Computed values

formula & space group & system & measured & method & remark & result \\
\hline
Sb₈Se₆TeS₅ & - & free-standing 2D crystal & - & DFT (LDA) & - & direction-averaged hole mass m_h (harmonic mean) 0.588 mₑ; ΔE_mix vs. isostructural 2D Sb₄Se₃Te₃ and 2D Sb₄Se₃S₃ 5.538 meV per atom \\
hafnium zirconium molybdenum boride (HfZr₂MoB₈) & Pmmm, No. 47 & - & - & SevenNet-0 (machine-learned potential) & - & formation energy per atom -0.9 eV atom⁻¹ \\
α-cristobalite GeO₂ & - & (100) surface, 5.0 Å thick film & - & DFT (PBE) & - & E_vac − E_VBM 8.2 eV \\
PtNiSi2 & Pmn21 & - & - & PW91 & doubtful: it includes the strain energy of another functional's geometry & formation energy per atom -0.6 eV atom⁻¹ \\
WRuSi & P31m & Al substituting for Si (3-fold site), 1 in 9 & - & PET-OMat-S (machine-learned potential) & - & substitution energy 1.0 eV \\
tungsten molybdenum carbide (WMoC) & Pna2₁, No. 33 & - & - & MACE-MPA-0 (machine-learned potential) & without LO-TO splitting & highest Γ-point phonon frequency 611 1/cm \\
Cu & - & - & a = 3.61 Å (cubic) & DFT (PBEsol) & - & lattice parameter a 3.559 Å \\
YbGePI & R3m, No. 160 & free-standing 2D crystal, thickness of 2 layers & - & rev-vdW-DF2 & - & cleavage energy 0.5 J m⁻² \\
MnP-type PdSi & Pnma & (001) surface, 15.4 Å film & bulk PdSi (B31, Pnma): band gap 0 eV (a metal, no gap) & DFT (PBEsol) & - & calculated band gap E_g 0.0 eV \\
LuTaO4 & P2/c & - & - & DFT (PBE) & - & calculated band gap E_g 4.3 eV \\
niobium molybdenum selenide (NbMoSe₄) & Pmma, No. 51 & S_Se (next to 1 Mo and 2 Nb), 1 out of 16 & - & GFN1-xTB (tight binding) & - & density of states within about 0.4 eV of the Fermi energy 0.546 states/eV per atom \\
Zr4AsP7 & Pm & - & - & PET-OMat-S (machine-learned potential) & - & formation energy per atom -0.9 eV atom⁻¹ \\
scandium aluminum nitride (Sc₅AlN₆) & C2/m, No. 12 & (100) surface, 9.4 Å thick film & - & DFT (PBE) & - & surface energy 2.5 J m⁻² \\
tantalum niobium oxide (TaNbO₅) & Pmn2₁, No. 31 & (100) surface, 9.6 Å thick film & - & DFT (PBEsol) & - & E_vac − E_VBM 6.0 eV \\
Ta3C2Si & P63/mmc & - & - & rSCAN & - & density of states within about 0.4 eV of the Fermi energy 0.437 states/eV per atom \\
manganese nickel fluoride (MnNiF₄) & Cmmm, No. 65 & - & - & mBJ & not the ground state & largest local magnetic moment (spin contribution) 4.720 μ_B \\
ordered Zr₀.₂Ti₀.₈N & I4/m, No. 87 & - & - & DFT (r2SCAN) & - & density of states within about 0.4 eV of the Fermi energy 0.404 states/eV per atom \\
BiSbTe₃ & R3m, No. 160 & - & - & PBE+D3 & doubtful: the gap is so narrow that the bands may be crossed or inverted & calculated smallest direct gap 0.130 eV \\
W4Cr & R-3m & (0001) surface, 13.5 Å film & - & PET-OMat-S (machine-learned potential) & - & surface energy 3.7 J m⁻² \\
B₃N₂P & P3m1, No. 156 & - & - & r²SCAN+rVV10 & - & density of states within about 0.4 eV of the Fermi energy 0.023 states/eV per atom \\
ordered Zr₀.₅Ti₀.₅Si₂ & Pm, No. 6 & - & - & rev-vdW-DF2 & - & density of states within about 0.4 eV of the Fermi energy 0.289 states/eV per atom \\
Mg₆As₂BiSb & Fmm2, No. 42 & - & - & DFT (PBE) & - & average distance from Bi to its 6 nearest neighbors 2.934 Å \\
lanthanum manganese germanide (LaMn₂Ge₂) & I4/mmm, No. 139 & (101) surface, 11.3 Å thick film & - & DFT (PBEsol) & - & net magnetic moment μ 0.9 μ_B/atom \\
Sn₃S₂Se₄ & P3m1, No. 156 & Cl_S (site 2 of 2), dopant: Cl, 12.5% & - & PBE+D3(BJ) & - & calculated largest gap near E_F 0.392 eV; calculated gap between the highest occupied and lowest unoccupied levels 0.000 eV \\